{"compound": "hydrogenated amorphous silicon carbide (SiC:H) with 42% H (modelled as Si40C44H60)", "system": "reaction Si-CH3 + HBr → Si-Br + CH4 of one molecule with one Si-CH3 bond, at one 1.89 Å bond picked as typical, with the attacked Si bonded to 3 C and 1 Si, and the leaving C to 3 H and 1 Si at angles of 107°, 107° and 119° to the bond, in the product", "method": "r2SCAN+rVV10", "remark": "the glass is a bond-switching model", "atoms-in-molecules (AIM) charge on the Si undergoing attack [e]": 1.85, "net Bader charge on the reacting molecule's Br [e]": -0.68}